DFT results

AlN(0001), with NH2 on three in four of the top Al atoms and NH3 on the rest, reaction N-H* + Mo(MeCp)(CO)2(NO) → N-Mo(CO)2(NO)* + MeCpH (Mo(MeCp)(CO)2(NO) = dicarbonyl(methylcyclopentadienyl)(nitrosyl)molybdenum), 1.00 nm² cell
functional: r2SCAN+rVV10
remark: not checked against measurements; the polar slab has an unscreened field
reaction energy from the separated reactants to the separated products: 0.24 eV
net reaction energy with reactants and products at infinite separation and the surface annealed: -0.04 eV

the gas-phase dissociative ionization e⁻ + GeCl3Br → GeCl3 + Br⁺ + 2 e⁻
functional: ωB97M-V//ωB97X-D3(BJ)
remark: not checked against measurements
thermochemical reaction threshold ΔE(0 K): 14.80 eV